First-principles data

rev-vdW-DF2 run on dissociation of adsorbed CH3CH2I into adsorbed CH2CH2I and H on Ru(0001) with 1.9 preadsorbed Cp ligands per nm², periodic surface cell of 1.59 square nanometres (remark: this method missed its lab check on clean surfaces' barriers; any barrier to entering the layer is left out; the saddle is mainly another motion than the bond's breaking; a reactant or product has no intact minimum; further bonds break past the saddle) finished: energy of the transition state relative to the gas-phase reactant = -1.13 eV
DFT (r2SCAN) run on cubic ordered Mg0.25Zn0.75Se (space group P-43m), boron incorporated on the selenium sublattice, atomically ordered alloy (remark: a lower state may be missing; the spin is unsure) finished: unpaired electrons (charge +4) = 1
DFT (r2SCAN) run on amorphous In-Ga-Zn oxide (In:Ga:Zn = 5:1:6), Zn atom (bonded to 5 O; 3.26 Å from the defect) at interstitial H (charge +1; as a hydroxyl; nearest metals In at 2.6 Å, In at 2.6 Å, Zn at 2.7 Å, Zn at 2.7 Å and In at 3.0 Å) (remark: such values missed their lab check; a learned potential made the glass; the sign means little, as η is near 1) finished: quadrupole coupling C_Q of ⁶⁷Zn = -14.6 MHz, field-gradient asymmetry η = 0.93
r2SCAN+rVV10 run on Si(110), with one F on each top Si atom, etch step (*Si)(*SiF)SiF2 + F(g) → (*SiF)SiF3 + *Si• (F• breaking the Si-Si back bond; once the site has reacted with 1 F2), 1.25 nm² cell finished: zero-point correction to the reaction energy (from the separated reactants to the product) = 0.06 eV
G0W0@ωB97X-D3(BJ)//ωB97X-D3(BJ) run on gaseous Ru(allyl)Br(CO)2, name: (allyl)bromodicarbonylruthenium (remark: not checked against measurements) finished: binding energy of occupied level 19 (counted from the highest, with levels of like energy grouped) = 26.1 eV, binding energy of occupied level 20 (counted from the highest, with levels of like energy grouped) = 35.0 eV
r2SCAN ΔSCF on r2SCAN+rVV10 geometries run on α-cristobalite SiO2(101) with 4.9 single silanols per nm², W atom (in F4HO2W; bonded to 4 F and O, and to O of the surface) of the adsorbed product of the step O-WF5* + H2O2 → O-WF4(OOH)* + HF (earlier: WF6 binds at O-H and loses F as HF), coverage 0.61 per nm² (remark: its lab check passed, but had no case like this; its calibration, in a metal, may not carry over; the product may have lower forms; less sure, as electrons probably drifted into a level that the hole pulls down; functionals disagree widely; less sure for a transition metal in a compound) finished: core-level W 4f7/2 binding energy (from the vacuum level of the adsorbate-free surface, calibrated to one measured line) = 42.88 eV
r2SCAN+rVV10 run on perovskite BaZrO3 with 1 Al for Zr and 1 interstitial H in 8 formula units, lowest arrangement found, stress-free, space group Pm (remark: not checked against measurements; its symmetry isn't settled) finished: share of O in the valence band edge = 0.99, share of Zr in the conduction band edge = 0.89, share of Ba in the conduction band edge = 0.06, share of O in the conduction band edge = 0.05
transition-state theory on rev-vdW-DF2 with r2SCAN+rVV10's prefactor run on individual rhodium adatom on the surface of monolayer 1T-PtSe2 (remark: the same calculation in r2SCAN+rVV10 missed its lab check on barriers) finished: rate per path of hopping in the easiest direction (25 °C) = 320 s⁻¹, rate per path of hopping in the easiest direction (100 °C) = 35000 s⁻¹, rate per path of hopping in the easiest direction (250 °C) = 7.4e+06 s⁻¹, rate per path of hopping in the easiest direction (400 °C) = 1.4e+08 s⁻¹